Simulation summary

1. B35N36Si29 glass (mass density 2.561 g cm⁻³): r²SCAN+rVV10 (remark: a learned potential made the glass) Young's modulus 180 GPa, mean bond length 1.765 Å, formation energy -0.526 eV/atom, pressure 4.3 GPa
2. amorphous In44Ga28Sn15Si13 oxide: r²SCAN with HSE06's shift (remark: a learned potential made the glass) refractive index at 633 nm 1.949